Simulation summary

When the surface reaction *HCl → *Cl + *H on the Ru(0001) surface already carrying 6.9 chlorine atoms per nm² (simulation cell of 1.02 nm² in the surface plane) is calculated with rev-vdW-DF2 (remark: this method missed its lab check on clean surfaces' barriers; any barrier to entering the layer is left out; the saddle is mainly another motion than the bond's breaking), the transition-state energy referenced to the vapor-phase reactant is 0.07 eV.